First-principles data

1. ordered Hf0.5Ti0.5O2 (P2/c): hybrid DFT (HSE06) calculated lowest direct band-gap energy E_dir 4.486 eV